Relaxed structures from a DFT study of one impact of a neutral 15 eV Ar atom on Si0.5Ge0.5(100)-(2×1), with one Cl on each dimer atom; incident along the normal, aimed at a point 0.1 Å from the highest atom, on a line that passes 0.10 Å from Cl 2.0 Å above the top and 0.75 Å from Ge at the top

They can include metastable forms, forms that only their symmetry keeps from distorting, and reference structures, such as a clean host or a free molecule. Many lattices were held, and may come from another functional. Learned potentials proposed many of the starting structures, and made any amorphous part.

A slab after an impact (16 Cl, 56 Ge, 32 H and 56 Si atoms), relaxed in r2SCAN with the first 64 atoms held:
160
Lattice="11.0667 11.0667 0 -11.0667 11.0667 0 0 0 25.2" pbc="T T F"
H -0.812 1.961 2.027
H 0.814 3.579 2.035
H -3.577 4.716 2.039
H 1.926 4.693 2.019
H -1.945 6.337 2.039
H 3.593 6.367 2
H -6.345 7.495 2.027
H -0.819 7.492 2.04
H 4.722 7.495 2.027
H -4.719 9.117 2.04
H 0.82 9.111 2.042
H 6.348 9.117 2.04
H -9.136 10.231 2.012
H -3.603 10.232 2.009
H 1.931 10.231 2.012
H 7.464 10.232 2.009
H -7.471 11.91 2.008
H -1.937 11.904 2.006
H 3.596 11.91 2.008
H 9.13 11.904 2.006
H -6.362 12.985 2.013
H -0.812 13.028 2.027
H 4.704 12.985 2.013
H 0.814 14.645 2.035
H -4.697 14.669 2.013
H 6.37 14.669 2.013
H -3.577 15.783 2.039
H 1.926 15.76 2.019
H -1.945 17.403 2.039
H 3.593 17.434 2
H -0.819 18.559 2.04
H 0.82 20.177 2.042
Si 0 2.767 2.954
Si -2.767 5.533 2.954
Ge 2.767 5.533 2.954
Si -5.533 8.3 2.954
Si 0 8.3 2.954
Si 5.533 8.3 2.954
Ge -8.3 11.067 2.954
Ge -2.767 11.067 2.954
Ge 2.767 11.067 2.954
Ge 8.3 11.067 2.954
Ge -5.533 13.833 2.954
Si 0 13.833 2.954
Ge 5.533 13.833 2.954
Si -2.767 16.6 2.954
Ge 2.767 16.6 2.954
Si 0 19.367 2.954
Si 1.383 1.383 4.337
Ge -1.383 4.15 4.337
Si 4.15 4.15 4.337
Si -4.15 6.917 4.337
Si 1.383 6.917 4.337
Si 6.917 6.917 4.337
Ge -6.917 9.683 4.337
Ge -1.383 9.683 4.337
Ge 4.15 9.683 4.337
Ge 9.683 9.683 4.337
Ge -4.15 12.45 4.337
Si 1.383 12.45 4.337
Ge 6.917 12.45 4.337
Ge -1.383 15.217 4.337
Si 4.15 15.217 4.337
Si 1.383 17.983 4.337
Si 2.724 2.805 5.66
Ge -5.531 5.532 5.715
Si 0.046 5.514 5.689
Si -2.809 8.302 5.678
Ge 2.754 8.282 5.732
Si 8.258 8.303 5.678
Si -5.521 11.048 5.702
Si 5.545 11.05 5.703
Si 2.724 13.872 5.662
Ge -5.528 16.597 5.716
Si 0.047 16.581 5.69
Ge 2.753 19.349 5.733
Ge 0.001 0.042 5.756
Ge -2.739 2.744 5.778
Ge 0.001 11.109 5.755
Ge -2.738 13.81 5.778
Ge -1.405 6.896 6.975
Ge -6.954 12.448 6.97
Ge 4.113 12.451 6.975
Ge -1.403 17.965 6.975
Si 1.358 4.123 7.11
Si -4.131 4.163 7.055
Si -9.67 9.699 7.053
Ge -4.165 9.668 7.149
Si 1.398 9.7 7.051
Ge 6.904 9.672 7.149
Si -4.128 15.227 7.057
Si 1.36 15.191 7.113
Si -1.356 1.399 7.213
Ge -6.906 6.923 7.206
Ge 4.162 6.923 7.203
Si -1.357 12.465 7.214
Ge -5.53 13.834 8.35
Si -2.786 5.539 8.362
Ge -0.01 8.317 8.353
Si -8.299 11.055 8.359
Si 2.768 11.055 8.36
Ge 5.537 13.839 8.355
Si -2.786 16.609 8.362
Ge -0.012 19.381 8.356
Si 0.028 2.765 8.556
Ge 2.722 5.492 8.571
Si -5.531 8.309 8.624
Si 5.536 8.31 8.619
Ge -2.736 11.06 8.613
Ge 8.332 11.062 8.612
Si 0.026 13.832 8.556
Ge 2.725 16.558 8.578
Si -4.096 6.847 9.832
Si -6.968 9.769 9.833
Si 4.099 9.768 9.833
Si -9.635 12.361 9.803
Si 1.431 12.361 9.804
Si -4.098 17.917 9.829
Ge -1.423 4.223 9.854
Ge 1.295 6.962 9.909
Si -1.294 9.624 9.878
Ge -4.234 12.487 9.924
Ge 6.83 12.486 9.923
Ge -6.853 15.164 9.901
Ge 4.217 15.166 9.917
Ge -1.422 15.294 9.857
Ge 1.296 18.03 9.914
Si -1.293 20.694 9.88
Ge -3.317 3.326 11.128
Si -5.037 5.1 11.101
Si -0.514 6.027 11.128
Ge -2.248 7.775 11.069
Ge -8.825 8.881 11.082
Ge 2.241 8.88 11.076
Si -10.592 10.612 11.055
Si 0.472 10.611 11.054
Si -6.055 11.514 11.103
Si 5.012 11.512 11.104
Ge 3.269 13.25 11.086
Ge -7.796 13.252 11.081
Ge -3.328 14.408 11.123
Si -5.047 16.173 11.088
Si -0.518 17.101 11.132
Ge -2.254 18.847 11.071
Cl -0.031 0.073 12.971
Cl -5.519 5.637 13.019
Cl 5.504 5.667 12.99
Cl -5.596 10.995 13.029
Cl 5.48 10.999 13.029
Cl -0.035 11.143 12.97
Cl -0.047 5.538 13.06
Cl -2.79 8.3 13.102
Cl 8.262 8.309 13.101
Cl -8.326 8.409 13.139
Cl 2.733 8.406 13.135
Cl -8.356 13.764 13.112
Cl 2.707 13.76 13.117
Cl -0.059 16.612 13.065
Cl -2.819 2.852 13.183
Cl -2.869 13.944 13.186
